Computed values

α-Al$_{2}$O$_{3}$, N-N pair (N$_{\mathrm{O}}$–N$_{\mathrm{O}}$), charge -1, spin 1/2, about C1 symmetry, nucleus: N with 4 Al at 1.84 to 1.99 Å, part of the defect, 2.61 Å from the atom with the most spin; PBEsol on HSE06 geometries; isotropic part of the nitrogen-14 hyperfine tensor 14.7 MHz; axial part b of the ¹⁴N hyperfine interaction (A∥ = a$_{iso}$ + 2b) 14.6 MHz; ¹⁴N NQCC 2.51 MHz; Voronoi spin population of the atom 0.295 electrons
TiCuSi (titanium copper silicide) (Pnma), DFT-r2SCAN optimised structure, b$_{0}$ < a$_{0}$ < c$_{0}$; PBEsol + Boltzmann transport with a constant relaxation time (remark: the same calculation in r2SCAN missed its lab check on Hall coefficients for a constant mean free path); ordinary Hall effect (OHE) coefficient in a weak a-axis magnetic field at 295 K (negative for electrons) 0.752 ×10⁻¹⁰ m³/C; low-field Hall coefficient R$_{0}$ for H ∥ b at T = 295 K 5.76 ×10⁻¹⁰ m³/C; normal Hall coefficient at 295 K in a weak magnetic field parallel to c (negative for n-type conduction) 2.61 ×10⁻¹⁰ m³/C; 295 K ordinary Hall coeff. (low field, avg. over directions, − for electrons, + for holes) 3.04 ×10⁻¹⁰ m³/C
methylated amorphous SiO$_{2}$ with 2.8 × 10¹⁴ Si-CH$_{3}$/cm² and 1.4 × 10¹⁴ OH/cm² (SiOCH model), reaction O-H* + CoCp2 → O-Co(C5H5)* + CpH (CoCp2 = bis(cyclopentadienyl)cobalt) at a full inhibitor layer of acetic acid (bound by AcOH + OH* → C2H3O2* + H2O; 0.7 per nm²), lateral cell area: 1.45 nm²; optB88-vdW//r2SCAN+rVV10 (remark: not checked against measurements; from a constrained structure, not a true saddle; one patch of a glass that a learned potential made; the slab may have a lower form; the true top may be higher); energy of the transition state with respect to the separated reactants 0.83 eV; activation energy from the adsorbed state 1.58 eV; shift of the transition-state energy by the inhibitor, inhibited less uninhibited surface, each at its best site 0.54 eV
amorphous In-Ga-Zn oxide (In:Ga:Zn = 2:2:1), O atom (bonded to 2 In and 1 Zn at 1.97 to 2.09 Å), defect-free, quenched sample 5; r2SCAN with semicore states (remark: such values missed their lab check; a learned potential made the glass); ¹⁷O QCC (C_Q) 4.30 MHz
splitting of the BN adsorbate into boron and nitrogen adatoms on the silicon-terminated (011) face of PtSi (unit-cell edges b < a < c); harmonic transition-state theory on RPBE//rev-vdW-DF2 (remark: the surface itself rearranges; a lower minimum than the products' lies just after the saddle; the barrier may be far too high, as the path may not begin at the reactant's lowest pose); log10 of the site-normalized backward rate constant in s⁻¹ at unit coverages, 300 °C 8.2
gas-phase dissociation SiCl2(NMe2)2⁺ → SiCl2(NMe2) + NMe2⁺; ωB97M-V//ωB97X-D3(BJ) (remark: not checked against measurements; a ground state's spin is unsure; the ion is taken intact, though it has a lower isomer); energy of dissociation at 0 K 4.98 eV
gas-phase dissociative ionization e⁻ + MoCp2Br2 → MoCp2Br⁺ + Br + 2 e⁻; B2GP-PLYP-D3(BJ)//ωB97X-D3(BJ) (remark: not checked against measurements; a ground state's spin is unsure); 0 K thermochemical limit for the reaction 8.70 eV
Cu adatom on CuAl(100) (C2/m, Al/Cu-terminated), lowest-energy termination of the ideal cut, indices refer to the β = 125° cell; RPBE (remark: the same calculation in r2SCAN missed its lab check on pure metals' adatoms; a lower path may exist; a lower form of the defect may exist; this ideal face wouldn't be stable in equilibrium); hopping barrier across [0-10] 0.99 eV; Q$_{⊥}$ (E$_{f}$ + E$_{m}$) for diffusion perpendicular to [0-10], stoichiometric crystal at 300 °C 1.67 eV
gas-phase dissociation Hdmae → CH2NMe2 + CH2OH, parent molecule: 2-dimethylaminoethanol; CCSD(T)//ωB97X-D3(BJ) (remark: not checked against measurements); BDE(0 K) 3.41 eV
Si(111)–Si$_{3}$N$_{4}$ interface, Si atom (bonded to 4 N at 1.69 to 1.76 Å; 5.3 Å into the amorphous Si3N4 from the interface) in a stack; PBEsol ΔSCF on HSE06 geometries (remark: atoms' shifts narrowly missed their lab check; one small model of the interface; the frozen core made Si's shifts 12% too large in test molecules; includes this model's interface dipole); ΔBE(Si 2p) vs. the mean in the Si interior 2.05 eV; initial-state ΔBE(Si 2p) vs. mean line in the Si interior 0.77 eV; Si 2p final-state shift vs. the mean BE inside the Si layer 1.28 eV
reaction SiN(C(CH3)(NCH3))(CH3)* → Me-amd* + Si* on Sc/Si-terminated ScSi(010) (axes c < a < b), Me-amd: N,N'-dimethylacetamidinate; rev-vdW-DF2 (remark: this method missed its lab check; the program warned about an electronic state); forward activation barrier from the adsorbed reactant 0.09 eV
surface reaction SiH$_{4}$(ads) → SiH$_{3}$(ads) + H(ads) on CoSi(100) (Co/Si termination, Co precoverage 20.5 nm⁻²), simulation cell of 1.17 nm² in the surface plane; harmonic transition-state theory on optB88-vdW//rev-vdW-DF2 (remark: the same calculation in rev-vdW-DF2 missed its lab check on clean surfaces' barriers; the barrier may be too low, as DFT didn't follow the whole path); log10 of the reactive sticking probability at 300 °C 0.0
amorphous Ga$_{2}$O$_{3}$ (a-Ga$_{2}$O$_{3}$), H atom (neighbours Ga at 1.79 Å (which has 4 O); nearest O at 1.94 and 2.21 Å) at interstitial H (charge 0; as H on metal; nearest metals Ga at 1.8 Å, Ga at 2.5 Å, Ga at 2.5 Å, Ga at 2.8 Å and Ga at 3.0 Å); LAK on r2SCAN geometries (remark: a learned potential made the glass; this form is never the stable one in HSE06); ¹H isotropic hyperfine coupling constant 952 MHz; ¹H hyperfine coupling tensor principal component (smallest in magnitude) 942 MHz; middle eigenvalue of the ¹H hyperfine matrix (ordered by magnitude) 952 MHz; largest-magnitude eigenvalue of the ¹H hyperfine matrix 962 MHz
bare (0001)-oriented ruthenium surface, Si atom (in Cl2Si; bonded to 2 Cl, and to 3 Ru of the surface) of reacted SiHCl3 (split into Cl2Si (on Ru), H (on Ru) and Cl (on Ru)), surface coverage 0.99 nm⁻²; RPBE ΔSCF on r2SCAN+rVV10 geometries (remark: not checked against measurements; other products may be lower); E$_{B}$(Si 2p3/2) + φ(adsorbate-free surface) − E$_{B}$(Si 2p3/2 of gaseous SiHCl$_{3}$, site bonded to H and 3 Cl) -4.31 eV
Mo(110)-(2×1)-O (0.5 ML, threefold hollow sites), reaction BuSH → SBu* + H* (by S-H scission, with the H going to the surface's O; BuSH = butanethiol), lateral cell area: 1.12 nm²; optB88-vdW//r2SCAN+rVV10 (remark: not checked against measurements); ΔE, separated reactants → adsorbed products -1.65 eV
gaseous Co(SiH3), name: (silyl)cobalt; ωB97X-D3(BJ); Co–Si separation 2.334 angstrom
Nb(110) with 4.9 Cl/nm² on the terrace, etch step *NbOCl2 + *Cl → NbOCl3(g) (the Nb is an adatom, and takes Cl from the terrace), lateral cell area of 1.23 nm²; r2SCAN+rVV10 (remark: not checked against measurements); backward barrier from the adsorbed product state 0.25 eV; overall barrier height with desorption, max(E$_{j}$ − E$_{i}$) for state j after state i 5.19 eV
water attack on cluster-modeled Al$_{2}$O$_{3}$ (Al(OH)F(H$_{2}$O)-OAl(OH)$_{2}$(H$_{2}$O)) with Al-O bond rupture in aqueous solution, hydrolysis pathway, in pure water, 3 extra water molecules treated explicitly; ωB97M-V/SMD//B3LYP-D4 (remark: this method missed its lab check; includes the metal's uptake of water; the metal may hold too few waters; forms with a further bridge, which can be much lower, were left out); electronic energy of the reactant complex relative to the isolated reactants -83.3 kJ mol⁻¹; electronic energy of the transition state relative to the separated reactants (Al-O breaks and H transfer) -37.8 kJ/mol; electronic energy of the post-reaction complex with respect to the separated reactants -53.7 kJ mol⁻¹
substitutional nitrogen impurity (N_O) in amorphous In-Ga-Zn-O of composition In:Ga:Zn = 2:1:3, at an O site with original Zn–O bonds of 1.98 and 2.02 Å and In–O bonds of 2.07 and 2.23 Å; HSE06 (relaxed in HSE06) (remark: a learned potential made the glass; not checked against measurements, and a related check on crystals missed; one site in one model); charge-state transition level (+/0) under the CBM 1.01 eV; charge-state transition level (0/-) under the CBM 0.97 eV; charge-state transition level (+/-) referenced to the VBM 1.34 eV; charge-state transition level (+/0) referenced to the VBM 1.32 eV; charge-state transition level (0/-) referenced to the VBM 1.35 eV
pristine am-InGaZnO$_{4}$ surface, C atom (in CHO2; bonded to H and 2 O) of reacted HCOOH (split into CHO2 (on In and Zn) and H (on O)), surface coverage 0.86 nm⁻²; r2SCAN+rVV10 (remark: one small patch, and a learned potential made the glass; other products may be lower); d(C–H) 1.10 angstrom; distance from C to its nearest bonded O neighbour 1.25 angstrom; maximum C–O bond length 1.26 angstrom; height z (z = 0 at the top heavy atom of the adsorbate-free surface) 0.7 angstrom
tetragonal (P42/nmc) HfO2 with P on 12.5% of the cation sites and compensating vacancies on 3.12% of the cation sites, stress-free, one quasi-random Hf27P4O64 cell; r2SCAN+rVV10 (remark: this method missed its lab check; the tetragonal cell is distorted, and is tetragonal only on average); ΔE relative to the monoclinic phase -6.0 meV per formula unit
amorphous In-Ga-Zn oxide (In:Ga:Zn = 4:2:3), In atom (bonded to 6 O and 1 H; to 6 O without the defect; 2.30 Å from the defect) at an O vacancy holding one H (charge -1; as H on metal; the missing O was bonded to 3 In; nearest metals In at 1.7 Å, In at 2.1 Å, In at 2.3 Å, Ga at 3.0 Å and Zn at 3.1 Å); DFT-r2SCAN (remark: not checked against measurements; a learned potential made the glass; it may ionize in a larger cell; metals trap two of the electrons, and in HSE06 such forms are almost never as stable as charge +1; without the cell's charged background, about 0.2 eV higher per unit of positive charge; with the core hole its sign may differ); In 1s binding energy shift without final-state effects, relative to the In average in the defect-free film -0.03 eV; change in the atom's initial-state In 1s binding energy on introducing the defect 0.13 eV
amorphous In-Zn oxide (In:Zn = 1:2), Zn atom (neighbours O at 1.91, 1.91 and 1.95 Å; H at 1.83 Å; nearest metal In at 3.00 Å; 1.83 Å from the defect) at an O vacancy holding one H (charge +1; as H on metal; the missing O was bonded to 2 In and 2 Zn; nearest metals Zn at 1.9 Å, In at 2.1 Å, In at 2.3 Å, Zn at 2.9 Å and Zn at 3.5 Å); HSE06 on r2SCAN geometries (remark: such values missed their lab check; a learned potential made the glass); ⁶⁷Zn quadrupole coupling constant (C_Q) 27.9 MHz; quadrupolar asymmetry parameter η$_{Q}$ 0.56
hydroxylated ZrO$_{2}$(-111) in the monoclinic phase, with 4.5 bridging OH/nm², reaction Mo(CO)6 → MoC6O6* (in which its C bonds to the surface's O), lateral cell area: 1.33 nm²; r2SCAN+rVV10; Bader net atomic charge of the reacting C at the saddle point 0.94 e
the reaction CH2N* → CH2* + N* on Al-terminated Al3Ta(110); rev-vdW-DF2 (remark: this method missed its lab check); forward activation barrier from the adsorbed reactant 1.22 eV
an α-In2Se3-type monolayer of In2S3, at -1% biaxial strain, in a form with sixfold metals and the middle anion moved along a lattice vector, on the polar form's lattice; r2SCAN+rVV10 (remark: not checked against measurements); relative energy (polar phase set to zero) -54.99 meV per 5-atom cell
low-k organosilicate glass (SiCOH) with a 1:3 CH3:Si ratio (Si$_{30}$C$_{10}$O$_{55}$H$_{30}$ supercell), one HCl molecule, deepest energy well in a single cell, centered 2.85 Å from the closest atom of the undisturbed matrix, with a closest contact of 1.98 Å between H and O; rev-vdW-DF2 on r2SCAN+rVV10 geometries (remark: not checked against measurements; the glass is a bond-switching model); dissolution energy (referenced to the free gas, negative if favorable) -0.42 eV
wurtzite-structure Al$_{0.67}$Sc$_{0.33}$N with 6.25% cation-site occupancy by titanium and 2.08% charge-compensating metal-site vacancies, cell and ions relaxed to zero stress, single Al$_{28}$Sc$_{16}$Ti$_{3}$N$_{48}$ SQS cell; DFT (LDA); static dielectric constant perpendicular to c at fixed strain 10.61; low-frequency dielectric constant for E ∥ c, clamped cell 19.39
W (110), bare, Mo(CO)6 adsorbed on a full inhibitor layer of methanesulfonic acid (bound by MeSO3H → CH3SO3* + ½ H2; 6.1 per nm²), less one molecule per cell,, lateral cell area: 1.48 nm²; rev-vdW-DF2//r2SCAN+rVV10 (remark: not checked against measurements; the reference layer relaxed to a lower form); ΔE$_{ads}$ for the molecularly adsorbed state (negative = stable) -0.31 eV
Rh(211) with adsorbed CF$_{3}$; RPBE//rev-vdW-DF2 (remark: the same calculation in rev-vdW-DF2 missed its lab check); formation energy referenced to gas-phase HF, CH$_{4}$ and H$_{2}$ 2.76 eV
TiSi$_{2}$ (titanium silicide) (Cmcm), V_Ti-V_Si divacancy; RPBE + transition-state theory with r2SCAN vibrations (remark: the same calculation in r2SCAN missed its lab check on diffusion in compounds; a lower path may exist); base-10 logarithm of the a-axis defect diffusivity in cm²/s at 300 °C -18.8
hydroxylated monoclinic HfO$_{2}$(-111) surface (2.3 terminal OH/nm², 2.3 bridging OH/nm²), surface Hf atom (bonded to 6 O, and to N of the adsorbate; 1.7 Å below the adsorbate-free surface's top heavy atom; one of 2 alike) beside intact adsorbed Hf(NMe2)4, surface coverage 0.76 nm⁻²; r2SCAN ΔSCF on r2SCAN+rVV10 geometries (remark: its lab check passed, but had no case like this; its calibration, in a metal, may not carry over; at best metastable, as a reacted form is lower; less sure for a transition metal in a compound); Hf 4f7/2 core ionization energy (relative to the vacuum level of the surface with no adsorbate, calibrated using one experimental peak) 21.28 eV